Calculated properties

We ran DFT-PBEsol on MoCSi (space group I4mm) (-1.6% biaxial strain in the (001) plane) and found that its strain normal to the (001) plane is 1.004 %.
We ran DFT-PBE on ordered Hf0.75Zr0.25O2 (space group P-4m2) (-2.4% biaxial strain in the (001) plane) and found that its strain normal to the (001) plane is 1.188 %.
When Cu2ZnGeSe4 (space group I-4) (-0.75% biaxial strain in the (001) plane) is calculated with DFT-PBEsol, the strain normal to the (001) plane is 0.928 %.
We ran DFT-PBE on tetragonal perovskite BaO3Ti (-0.75% biaxial strain in the (001) plane) and found that its strain normal to the (001) plane is 1.516 %.
When AgAlCo (space group I4mm) (+1.5% biaxial strain in the (001) plane) is calculated with DFT-PBEsol, the strain normal to the (001) plane is -2.046 %.
When Pb4Se5Sn (space group I4/mmm) (+1% biaxial strain in the (001) plane) is calculated with DFT-PBE, the strain normal to the (001) plane is -0.205 %.
When litharge (OPb) (-0.5% biaxial strain in the (001) plane) is calculated with rev-vdW-DF2, the strain normal to the (001) plane is 0.820 %.
When NiTi (space group P4/nmm) (+2% biaxial strain in the (001) plane) is calculated with DFT-PBEsol, the strain normal to the (001) plane is -1.823 %.